Computed values

compound, theory, remark, result
Nb3Pt(110) [Pm-3n]/ZrS3(001) [P2_1/m] stack, r2SCAN+rVV10 with HSE06 band edges, this method failed a lab check: a barrier's change between two metals on one substrate, electron barrier height 0.0310 eV; hole barrier height 1.94 eV
Pt(100) [Fm-3m] on top of GdSb(100) [Fm-3m], r2SCAN+rVV10, -, work of separation 3.33 J m-2; minimum interfacial distance 2.64 Å; contact potential difference Φ(Pt) − Φ(GdSb) 1.71 eV
Tb(10-10) [P6_3/mmc] on top of Si3N4(10-10) [P6_3/m], r2SCAN+rVV10, this method failed a lab check: work of separation, work of separation 3.21 J m-2
Ca(111) on Ti-ended Ti3AlC2(0001) (312 MAX structure), r2SCAN+rVV10, -, work of separation 2.10 J m-2; W_adh (upper limit 2 × metal surface energy) 1.12 J m-2; wetting angle θ 0 °; equilibrium interface separation deq 2.93 Å
bilayer with MoTeS on top of MoSSe, r2SCAN+rVV10, -, E_bind 17.8 meV Å⁻²; interface spacing 3.44 Å; interface dipole 0.106 eV
InP/Hg0.0625Mg0.9375S0.6875Te0.3125 on InP(110), HSE06+SOC, -, valence band offset (InP relative to Hg0.0625Mg0.9375S0.6875Te0.3125) 0.603 eV; calculated Eg(InP) 1.38 eV; calculated Eg(Hg0.0625Mg0.9375S0.6875Te0.3125) 2.55 eV
P63/mmc V2AlC(0001) on P6/mmm MgB2(10-11), r2SCAN+rVV10, -, work of separation 4.07 J m-2; minimum interfacial distance 2.07 Å; contact potential difference Φ(V2AlC) − Φ(MgB2) 1.26 eV
FeB(110) [Pnma] on top of BiInO3(010) [Pna2_1], r2SCAN+rVV10, -, minimum interfacial distance 1.37 Å; interface dipole 0.990 eV
ZrSe3(001) [P2_1/m] on top of AlAs(100) [F-43m], r2SCAN+rVV10, -, work of separation 0.493 J m-2; minimum interfacial distance 2.47 Å; interface dipole -0.421 eV
LiRhO2(10-14) [R-3m] on top of InP(100) [F-43m], r2SCAN+rVV10, -, minimum interfacial distance 1.66 Å; interface dipole -1.96 eV
"Ca(111) [Fm-3m]/InVO4(010) [Cmcm] stack, fit 2", r2SCAN+rVV10 with HSE06 band edges, this method failed a lab check: a barrier's change between two metals on one substrate, electron barrier height 1.27 eV; hole barrier height 3.37 eV
YAg(111) [Pm-3m] on top of FeNi3(111) [Pm-3m], r2SCAN+rVV10, -, work of separation 3.16 J m-2; minimum interfacial distance 2.58 Å; contact potential difference Φ(YAg) − Φ(FeNi3) -1.62 eV